With PBEsol, we obtain for ordered Sn0.1875Ge0.75Si0.0625 in R3m (ε_biax = +1.6% in the (0001) plane, all other strains zero) an elastic strain energy of 5.806 meV per atom and an average in-plane stress (tensile positive) of 2.255 GPa.
Calculations on BaSbTe2F in P4/mmm with PET-MAD-S 1.6 (machine-learned potential) (remark: without LO-TO splitting) yield a maximum zone-center phonon frequency (no LO-TO splitting) of 144 cm-1.
Calculations on LuAlB2O6 in R-3 with HSE06 yield a length of lattice vector a of 4.677 Å, a cell parameter along the c axis of 15.11 Å, a density ρ of 5.561 g/cm³, an average nearest-neighbor distance ⟨d_NN⟩ of 1.517 Å, a d_min(B–first shell) of 1.375 Å and a largest B–ligand distance in the first coordination shell of 1.375 Å.
With PET-OMat-S (machine-learned potential), we obtain for Li3GdSb2 in P-3m1 a lowest q = 0 optical phonon frequency ν_opt (minus sign if imaginary) of 87.98 cm-1.
Calculations on CuPS3 in P42/mnm (at 2 GPa) with HSE06 yield a volume per atom of 20 A^3/atom.
With DD-RSH-CAM, we obtain for C2H2N6O4 in P21/c (at 4.5 GPa) a computed VBM–CBM gap of 6.7 eV.
Calculations on SnTe3 in P4/nmm (started as P4/nmm) with LDA yield an average DOS within approximately ±0.2 eV of the Fermi level of 0.459 states/eV per atom.
Calculations on ordered Mg0.5Hg0.5MnS0.5Te1.5 in Pm with r2SCAN (remark: not the ground state) yield an average DOS within approximately ±0.2 eV of the Fermi level of 0.037 states/eV per atom, a spin polarization near E_F of 77.82 % and a largest atomic spin magnetic moment of 4.426 Bohr magnetons.